Simulation summary

* rock-salt CaSe [Fm-3m], (001) surface, 5.9 Å film: SevenNet-0 (machine-learned potential) surface formation energy 0.3 J m-2